SiH₂I₂ adsorbed on the Mo(110)(2×1)-O surface with O in threefold hollows at 1/2 ML, molecular adsorption, coverage 0.89 nm⁻² by rev-vdW-DF2 (remark: at best metastable, as a reacted form is lower in r2SCAN+rVV10) => min. d(I–Mo), adsorbate I to surface Mo 3.07 Å
SiHI₂ adsorbate on a Mo/Si-terminated (110) slab of tetragonal MoSi₂ by rev-vdW-DF2 (remark: some starts fell apart, so it may be short-lived) => minimum bond length from adsorbed-species iodine to surface molybdenum 2.88 Å, minimum bond length from adsorbed-species silicon to surface molybdenum 2.47 Å, shortest Si(adsorbate)–Si(surface) bond length 2.82 Å, longest I–Si bond in the adsorbed species 2.81 Å, r(Si–H) within the adsorbate 1.51 Å